DFT results

Formula	Case	Theory	Bader charge on the reacting Cu atom in the transition state [e]	Bader charge on the reacting C atom in the transition state [e]	Bader charge on the reacting H atom in the transition state [e]
bare Cu(111) surface	reaction Al(iBu)3 → C12H26Al* + H* (by C-H scission; Al(iBu)3 = triisobutylaluminium) at a full inhibitor layer of aniline (bound by aniline → C6H6N* + ½ H2; 5.4 per nm²), less one molecule per cell,, A = 1.48 nm² per cell	r2SCAN+rVV10	-0.01	-0.20	-0.17